crystal & case & functional & remark & bond dissociation energy at 0 K [eV] \\
\hline
Cl atom loss from gaseous TeCl(NiPr$_{2}$) to form Te(NiPr$_{2}$) & - & r2SCAN-D4//ωB97X-D3(BJ) & not checked against measurements & 2.72 \\
the gas-phase dissociation LaH(NMe2)2 → LaH(NMe2) + NMe2 & - & CCSD(T)//ωB97X-D3(BJ) & not checked against measurements & 3.62 \\
gas-phase dissociation La(NH2)(OEt)2 → La(OEt)2 + NH2 & - & PBE0-D3(BJ)//ωB97X-D3(BJ) & not checked against measurements & 3.70 \\
gas-phase dissociation AsCl2(OtBu) → AsCl(OtBu) + Cl & - & CCSD(T)//ωB97X-D3(BJ) & not checked against measurements & 3.29 \\
gas-phase dissociation LaCl3(NMe3) → LaCl3 + NMe3 & - & PBE0-D3(BJ)//ωB97X-D3(BJ) & not checked against measurements & 1.48 \\
the gas-phase dissociation P(SiMe3)Cl2 → PCl2 + SiMe3 & - & B2GP-PLYP-D3(BJ)//ωB97X-D3(BJ) & not checked against measurements & 2.90 \\
the gas-phase dissociation SeMe(NiPr2) → SeMe + NiPr2 & - & CCSD(T)//ωB97X-D3(BJ) & not checked against measurements & 2.02 \\
gas-phase dissociation Co(C2Me2)(CO)2(NO) → Co(CO)2(NO) + MeC≡CMe & C2Me2: 2-butyne & B2GP-PLYP-D3(BJ)//ωB97X-D3(BJ) & not checked against measurements & 1.15 \\
gas-phase dissociation GaMe3(thf) → GaMe3 + THF & thf: tetrahydrofuran & r2SCAN-D4//ωB97X-D3(BJ) & not checked against measurements & 0.63 \\
gas-phase dissociation W(CO)4(py) → W(CO)3(py) + CO & py: pyridine & B2GP-PLYP-D3(BJ)//ωB97X-D3(BJ) & not checked against measurements & 1.91 \\
gas-phase dissociation CrCp(CO)(NO) → CrCp(NO) + CO & - & ωB97M-V//ωB97X-D3(BJ) & not checked against measurements; spin-contaminated; a ground state's spin is unsure & 1.21 \\
gas-phase dissociation Co(vtms)(CO)2(NO) → Co(CO)2(NO) + SiMe3(vinyl) & vtms: vinyltrimethylsilane & B2GP-PLYP-D3(BJ)//ωB97X-D3(BJ) & not checked against measurements & 1.37 \\
gas-phase dissociation Ta(NEt)F3 → Ta(NEt)F2 + F & - & CCSD(T)//ωB97X-D3(BJ) & not checked against measurements & 6.47 \\
Fe(CO)$_{4}$(PF$_{3}$)(g) dissociating to Fe(CO)$_{4}$(g) and PF$_{3}$(g) & - & ωB97M-V//ωB97X-D3(BJ) & not checked against measurements; the double hybrid and the other functionals disagree; a ground state's spin is unsure & 1.41 \\
gas-phase dissociation SbMe2(NiPr2) → SbMe2 + NiPr2 & - & B2GP-PLYP-D3(BJ)//ωB97X-D3(BJ) & not checked against measurements & 2.22 \\
gas-phase dissociation MoCl4(thf)2 → MoCl3(thf)2 + Cl & thf: tetrahydrofuran & r2SCAN-D4//ωB97X-D3(BJ) & not checked against measurements & 3.19 \\